According to r²SCAN+rVV10, the etch step (*O)3SiF + H2O(g) → (*O)2SiF(OH) + *OH (H2O breaking the Si-O back bond) on SiO2 (amorphous, free surface OH: 1.4 nm⁻²) (Si center, neighbors before reaction F (1.58 Å), O (1.63 Å), O (1.63 Å) and O (1.65 Å), scission of the 1.65 Å bond, 1.45 nm² cell) (remark: one patch of a glass that a learned potential made; one site of one small amorphous model; the surface is metastable, as it has a lower form) has an out-of-plane dipole change per cell with the reaction products still adsorbed (relative to the surface before reaction, positive outwards) of 0.06 e Å.

According to HSE06, a chlorine–fluorine defect pair (Cl_O–F_i) in monoclinic ZrO2 (P21/c) (charge +1, spin 1/2, on the O site with 3 Zr at a mean 2.09 Å, about C1 symmetry, nucleus: O with 3 Zr at 2.05 to 2.16 Å, 4.6 Å from the atom with the most spin) (remark: this charge is never the stable one) has a ¹⁷O principal hyperfine coupling constant (smallest in magnitude) of -0.42 MHz, a ¹⁷O principal hyperfine coupling constant (middle by magnitude) of -0.47 MHz, a largest-magnitude principal value of the ¹⁷O hyperfine tensor of -19.0 MHz and a core-polarization contribution to the ¹⁷O isotropic hyperfine coupling constant of 5.24 MHz.